With ωB97M-V/SMD//B3LYP-D4, we obtain for the third intermediate in the aqueous cleavage of the Si-Ge bond of Si(GeH3)(OH)2-GeH3 (a cluster model of SiGe) by H2F3⁻ (3 further explicit waters, etchant at 1 mol/L, associative path; at this point: with the bond broken and a new group on the center) an intrinsic atomic orbital charge on the central Si of 1.61 e, an intrinsic atomic orbital charge on the leaving Ge of -0.33 e and a Si-F Wiberg bond order (new bond) of 0.60. Calculations on the third transition state in the aqueous cleavage of the Si-H bond of Si(OH)2F-H by OH⁻ (3 further explicit waters, etchant at 1 mol/L, associative path; at this point: H transfer) with ωB97M-V/SMD//B3LYP-D4 yield an intrinsic atomic orbital charge on the central Si of 1.96 e and an intrinsic atomic orbital charge on the leaving H of -0.45 e. With ωB97M-V/SMD//B3LYP-D4, we obtain for the second intermediate in the aqueous cleavage of the Si-Si bond of Si(OH)-Si across the dimer of a nine-atom cage cut from Si(100) and capped with H (a cluster model of silicon) by F⁻ (3 further explicit waters, etchant at 1 mol/L, associative path; at this point: with the bond broken and a new group on the center) an intrinsic atomic orbital charge on the central Si of 1.12 e, an intrinsic atomic orbital charge on the leaving Si of -0.42 e and a Si-F Wiberg bond order (new bond) of 0.59. With ωB97M-V/SMD//B3LYP-D4, we obtain for the third transition state in the aqueous cleavage of the Si-H bond of Si(BH3⁻)(SiH3)(OH)-H (a cluster model of silicon with boron) by OH⁻ (3 further explicit waters, etchant at 1 mol/L, associative path; at this point: H transfer) (remark: continuum solvation is poor at so high a charge) an intrinsic atomic orbital charge on the central Si of 1.16 e and an intrinsic atomic orbital charge on the leaving H of -0.48 e. Calculations on the third transition state in the aqueous cleavage of the Si-Si bond of SiH(SiH3)2-SiH3 (a cluster model of silicon) by water (helped by F⁻) (3 further explicit waters, etchant at 1 mol/L, associative path; at this point: 3 H transfers) with ωB97M-V/SMD//B3LYP-D4 yield an intrinsic atomic orbital charge on the central Si of 0.68 e and an intrinsic atomic orbital charge on the leaving Si of -0.04 e. Calculations on the second intermediate in the aqueous cleavage of the Si-H bond of Si(GeH3)2(OH)-H (a cluster model of SiGe) by OH⁻ (3 further explicit waters, etchant at 1 mol/L, associative path; at this point: with the bond broken and a new group on the center) with ωB97M-V/SMD//B3LYP-D4 yield an intrinsic atomic orbital charge on the central Si of 1.13 e and an intrinsic atomic orbital charge on the leaving H of -0.53 e. With ωB97M-V/SMD//B3LYP-D4, we obtain for the second intermediate in the aqueous cleavage of the Si-Sn bond of Si(OH)3-SnH3 (a cluster model of SiGeSn) by HF (3 further explicit waters, etchant at 1 mol/L, associative path; at this point: with the bond broken and a new group on the center) an intrinsic atomic orbital charge on the central Si of 2.01 e, an intrinsic atomic orbital charge on the leaving Sn of -0.11 e and a Si-F Wiberg bond order (new bond) of 0.62. Calculations on the fourth transition state in the aqueous cleavage of the Si-Si bond of SiH3-SiH3 (a cluster model of silicon) by HF2⁻ (3 further explicit waters, etchant at 1 mol/L, associative path; at this point: 2 H transfers) with ωB97M-V/SMD//B3LYP-D4 yield an intrinsic atomic orbital charge on the central Si of 1.11 e and an intrinsic atomic orbital charge on the leaving Si of -0.19 e. Calculations on the third transition state in the aqueous cleavage of the Si-Si bond of Si(OH)F2-SiH3 (a cluster model of silicon) by F⁻ (3 further explicit waters, etchant at 1 mol/L, associative path; at this point: 2 H transfers) with ωB97M-V/SMD//B3LYP-D4 yield an intrinsic atomic orbital charge on the central Si of 2.10 e and an intrinsic atomic orbital charge on the leaving Si of -0.28 e. With ωB97M-V/SMD//B3LYP-D4, we obtain for transition state 3 of the Si(GeH$_{3}$)(OH)$_{2}$-GeH$_{3}$ + HF$_{2}$⁻ reaction in water (Si–Ge scission pathway, cluster model of SiGe) (3 further explicit waters, etchant at 1 mol/L, associative path; at this point: H transfer) an intrinsic atomic orbital charge on the central Si of 1.62 e and an intrinsic atomic orbital charge on the leaving Ge of -0.18 e. Calculations on the second intermediate in the aqueous cleavage of the Si-Si bond of Si(SiH3)2(OH)-SiH3 (a cluster model of silicon) by H2F3⁻ (3 further explicit waters, etchant at 1 mol/L, associative path; at this point: with the bond broken and a new group on the center) with ωB97M-V/SMD//B3LYP-D4 yield an intrinsic atomic orbital charge on the central Si of 1.09 e, an intrinsic atomic orbital charge on the leaving Si of -0.24 e and a Si-F Wiberg bond order (new bond) of 0.59. With ωB97M-V/SMD//B3LYP-D4, we obtain for the third transition state in the aqueous cleavage of the Si-Si bond of SiH2F-SiH3 (a cluster model of silicon) by water (3 further explicit waters, in pure water, associative path; at this point: 3 H transfers) an intrinsic atomic orbital charge on the central Si of 1.42 e and an intrinsic atomic orbital charge on the leaving Si of -0.10 e. With ωB97M-V/SMD//B3LYP-D4, we obtain for the intermediate in the aqueous cleavage of the Si-Si bond of Si(SiH3)(OH)2-SiH3 (a cluster model of silicon) by water (helped by HF) (3 further explicit waters, etchant at 1 mol/L, direct path with no adduct; at this point: with the bond broken and a new group on the center) an intrinsic atomic orbital charge on the central Si of 1.52 e and an intrinsic atomic orbital charge on the leaving Si of -0.23 e. With ωB97M-V/SMD//B3LYP-D4, we obtain for the third transition state in the aqueous cleavage of the Si-Si bond of SiH2F-SiH3 (a cluster model of silicon) by OH⁻ (3 further explicit waters, etchant at 1 mol/L, associative path; at this point: H transfer) an intrinsic atomic orbital charge on the central Si of 1.42 e and an intrinsic atomic orbital charge on the leaving Si of -0.12 e. Calculations on the second intermediate in the aqueous cleavage of the Si-Si bond of SiH(OH)-SiH2 in the ring SiH(OH)(SiH2)3 (a cluster model of amorphous silicon) by OH⁻ (3 further explicit waters, etchant at 1 mol/L, associative path; at this point: with the bond broken and a new group on the center) with ωB97M-V/SMD//B3LYP-D4 yield an intrinsic atomic orbital charge on the central Si of 1.24 e and an intrinsic atomic orbital charge on the leaving Si of -0.35 e. Calculations on the second intermediate in the aqueous cleavage of the Si-Si bond of SiH2(OH)-Si(SiH3)2GeH3 (a cluster model of SiGe) by HF (3 further explicit waters, etchant at 1 mol/L, associative path; at this point: with the bond broken and a new group on the center) with ωB97M-V/SMD//B3LYP-D4 yield an intrinsic atomic orbital charge on the central Si of 1.45 e, an intrinsic atomic orbital charge on the leaving Si of -0.44 e and a Si-F Wiberg bond order (new bond) of 0.61.